Computed values

Calculations on solid Hf(C8H13O3)4 (C8H13O3 has SMILES CC([O-])=CC(=O)OC(C)(C)C) (molecular crystal, space group I41/a, Z = 2 in the primitive cell, hypothetical structure based on the Zr analogue) with PBE0-D4//rev-vdW-DF2 (remark: the same calculation in rev-vdW-DF2 missed its lab check on differences between like compounds; melting and decomposition are ignored; this method overstates metal-organics' vapor pressures, on average over tenfold; a very soft mode may overstate the entropy and pressure) yield a log₁₀(P_sat/Pa) at 25 °C of -6.4, a log₁₀(P_sat/Pa) at 200 °C of 4.0, a log₁₀(P_sat/Pa) at 250 °C of 5.6, a log₁₀(P_sat/Pa) at 300 °C of 7.0 and a solid–vapour equilibrium temperature at 1 Torr of 428 K.